Task: estimate the PBEsol+DMFT result for a Lu_Mn center in hexagonal Mn3Sn (space group P63/mmc, #194) (1-in-18 replacement).
Answer: largest long-lived d-shell local moment in the paramagnetic state 2.338 μ_B and largest unscreened (instantaneous) d-shell local moment 2.874 μ_B

Task: estimate the r2SCAN+SOC result for Sb substituting for Ge in BaAuGe (space group P213) (1 in 8).
Answer: electronic density of states near the Fermi level (within about 0.4 eV) 0.450 states/eV per atom

Task: estimate the PET-OMat-S (machine-learned potential) result for tetragonal CoPt4Ni4 (space group I4/mmm, #139).
Answer: volume per atom 13.2 Å^3/atom

Q: What does HSE06 give for a neutral B interstitial in ZrIrGa2 (space group Cmcm) (32-atom cell)?
A: The electronic density of states near the Fermi level (within about 0.4 eV) is 0.295 states/eV per atom.

Task: estimate the PBEsol result for the (001) facet of orthorhombic MoPt6Ni5 (space group Immm, #71) (17.1 Å thick layer).
Answer: average nearest-neighbor distance 2.581 Å, slab thickness between the outermost nuclei 15.14 Å and shortest interatomic distance 2.523 Å

Task: estimate the HSEsol result for tetragonal FeCo2Pt (space group P4mm, #99).
Answer: calculated energy band gap 0.00 eV

Q: What does r²SCAN give for monoclinic Ge2PN3 (space group P21, #4) (remark: doubtful)?
A: The average distance between each P atom and its closest neighbour is 1.688 Å.

Q: What does r2SCAN+rVV10 give for the (110) surface of Ru3Ir2NiAl2 (space group P4/mmm) (5.8 Å film)?
A: The work function Φ is 5.07 eV.

Task: estimate the SCAN+rVV10 result for a Bi_V center (next to 6 S) in trigonal MoVS3Se (space group P3m1, #156) (1-in-6 replacement).
Answer: electronic density of states near the Fermi level (within about 0.4 eV) 0.154 states/eV per atom, spin polarization near E_F 25.63 %, total spin moment m_s of the cell 4.088 μ_B and maximum spin magnetic moment on a single atom 1.116 μ_B

Task: estimate the LDA result for a (111) film of YbIn3 (about 8 Å thick, with Pb for the outermost In) (remark: doubtful).
Answer: work function Φ 4.06 eV

Task: estimate the HSE06 result for orthorhombic Ga2Al2N3P (space group Cmm2, #35).
Answer: calculated largest spacing between adjacent energy levels near the Fermi level 0.824 eV and calculated HOMO-LUMO gap 0.824 eV

Q: What does r²SCAN give for the (010) facet of orthorhombic Ta3W2C5 (space group Immm, #71) (8.8 Å thick layer)?
A: The average nearest-neighbor distance is 2.142 Å, the slab thickness between the outermost nuclei is 7.186 Å and the shortest interatomic distance is 2.064 Å.